Simulation summary

At the r2SCAN meta-GGA level, the (11-20) surface of trigonal Co4PdNi (space group P3m1, No. 156) (6.3 Å thick layer) shows a surface energy per unit area of 2.1 J m⁻².
According to HSE06 hybrid DFT, trigonal LaPt4Ni (space group P-31m, No. 162) has an average DOS within approximately ±0.4 eV of the Fermi level of 0.533 states/eV per atom.